the study of adsorption in HSE06+D4 (starting from r2SCAN's structures) run on La2Ag5Al5 (Pmmm), (001) surface finished: COOH adsorption energy (HSE06+D4) = -2.10 eV, HSE06-D4 relative adsorption energy ΔΔE_ads(COOH − HCOO) = 1.30 eV, HCOO adsorption energy (HSE06+D4) = -3.40 eV
derived from HSE06, and from the study of doping limits (r2SCAN+rVV10, against HSE06's band edges) run on orthorhombic InS finished: width of the Fermi-level window between the doping limits = 2.01 eV
DFT (r2SCAN) run on La2Mg5Ag5 (Pmmm) finished: net magnetic moment μ = 0.00 Bohr magnetons per atom
hybrid DFT (HSE06) run on cubic AlLaO3 (Pm-3m, No. 221) finished: theoretical min. direct gap = 5.03 eV, mass density = 6.59 g/cm³, decomposition energy ΔEd (compound minus competing phases) = -40 meV/atom [measured: AlLaO3 (perovskite, R-3c): band gap = 5.6 eV, density = 6.532 g/cm³ (from unit-cell volume)]
r2SCAN+U run on F3Mn (C2/c, No. 15) finished: largest atomic magnetic moment = 3.31 μ_B, saturation magnetisation μ_0M_s = 0.92 T, energy gain of the FM state over the most stable alternative spin configuration = 7.9 meV per magnetic atom [measured: ordered moment = 4 μB (monoclinic, for Mn, neutron diffraction)]
DFT (r2SCAN) run on GdHg5 (Cmmm, No. 65), (001) face finished: work function φ = 3.54 eV
DFT (r2SCAN) run on Ge7Pb (P-43m, No. 215) finished: elastic shear modulus = 42 GPa, Young modulus = 102 GPa
DFT (r2SCAN) run on Co3La2O9Sr (P-1, No. 2), interstitial O finished: O binding energy (one added atom) = -1.48 eV, excess volume of the cell with one added O atom over the pristine cell = 10.5 Å³, change in total cell magnetisation on addition of one oxygen atom = -4 μ_B, magnitude of the volume change on inserting one O atom = 10.51 Å³
DFT (r2SCAN) run on NaTe8Zr4 (R-3m, No. 166) finished: incompressibility = 19 GPa
DFT (r2SCAN) run on AgInPo4Zn2 (I-42m, No. 121), (102) face (remark: on (102), next to Po and Zn) finished: activation barrier Ea for dissociative adsorption of H2(g) calculated with the r2SCAN functional = 1.377 eV, r²SCAN transition state energy for dissociative chemisorption of H2 = 1.38 eV, final-state energy for H2 dissociation onto adjacent sites (r2SCAN) = 1.10 eV
DFT (PBEsol) run on schiavinatoite (BNbO4) finished: elastic shear modulus = 154 GPa, Young modulus = 388 GPa
r2SCANh run on Ca7HgNb16O32 (Cm, No. 8) finished: formation energy per atom = -2.82 eV per atom
DFT (r2SCAN) run on Ag7Mg(P2O7)4 (C2) finished: incompressibility = 88 GPa
r2SCAN+rVV10 run on CaCu6Ge2 (P4/mmm, No. 123) finished: incompressibility = 110 GPa
r2SCAN+U run on AsMn16O31 (Fmm2, No. 42) finished: largest atomic magnetic moment = 2.78 μ_B, saturation magnetisation μ_0M_s = 0.63 T, magnitude of the spin polarization at the Fermi level = 100 %, energy gain of the FM state over the most stable alternative spin configuration = -22 meV per magnetic atom
DFT (r2SCAN) run on TlY3 (P6_3/mmc, No. 194) finished: elastic shear modulus = 27 GPa, Young modulus = 69 GPa
r2SCAN+rVV10 run on Ga4HgSb4Te (Imm2, No. 44) finished: mass density = 6.14 g/cm³, decomposition energy ΔEd (compound minus competing phases) = 15 meV/atom, crystal binding energy relative to isolated atoms = 2.83 eV per atom
DFT (r2SCAN) run on Cu3FeS4 (P3m1, No. 156) finished: mean atomic volume = 17.1 Å³ per atom
DFT (r2SCAN) run on CuPd5S8 (F-43m) finished: formation energy per atom = -0.32 eV per atom
DFT (r2SCAN) run on Cd2InLiSe4 (Pmn2_1, No. 31), (100) face finished: E_surf = 0.38 J/m^2
r2SCAN+rVV10 run on AcCsHgTe3 (Cmcm, No. 63) finished: theoretical bandgap = 1.37 eV
HSE06+D3 run on Cu2HgSnTe4 (I-42m) finished: formation energy per atom = -0.19 eV per atom
HSEsol run on Ag16B8In7S32Sb (I-4, No. 82) finished: formation energy per atom = -0.41 eV per atom
DFT (r2SCAN) run on AlNi3O6 (R3, No. 146) finished: mass density = 5.61 g/cm³, crystal binding energy relative to isolated atoms = 5.05 eV per atom, electronic density of states at the Fermi level N(EF) = 0.39 per eV per atom